At the PBEsol level, the [1-10] step on the (110) surface of ruthenium monoaluminide (Pm-3m, no. 221) (one-layer step without reconstruction, taken from a (2 2 -1) vicinal with 6.0 Å terraces, most stable PBEsol edge at the centre of the chemical potential window, lowest coordination at Al (CN 7), 0.5 more Al per period along the step than bulk and terraces account for) (remark: such dipoles came out smaller than the few measured ones) shows an electric dipole moment of one repeat length of step (positive for work function change ΔΦ < 0) of 0.107 D.